r²SCAN predicts that an ordered alloy with Ir substituting for 1 of 16 Ru atoms in ruthenium [P6_3/mmc] (Ru15Ir (P-6m2), uncharged cell, stretched in the [0001] direction with all other strains free to relax) has a bond length d of the most stretched Ru–Ru pair at a tensile strain of 10% of 2.893 Å, a bond length d of the most stretched Ru–Ru pair at a tensile strain of 11% of 2.966 Å, a bond length d of the most stretched Ru–Ru pair at a tensile strain of 12.5% of 3.063 Å and a bond length d of the most stretched Ru–Ru pair at a tensile strain of 15% of 3.160 Å.